formula	space group	system	functional	remark	result
Ta<sub>2</sub>VC<sub>3</sub>	P-3m1	-	revTPSS	-	formation energy -0.65 eV/atom
LiGaSe<sub>2</sub> (lithium gallium selenide)	P-4m2	-	r²SCAN	doubtful	hole mass (harmonic mean over directions) 0.523 m_e
AlVO<sub>4</sub> (aluminum vanadate)	F-43m	-1% biaxial strain parallel to (001)	r²SCAN	-	energy relative to the unstrained cell 1.021 meV/atom; mean in-plane stress, positive in tension -0.780 GPa
Cu<sub>2</sub>InAuSn<sub>2</sub>	P-4m2	-	BEEF-vdW	-	volume 21.7 Å³/atom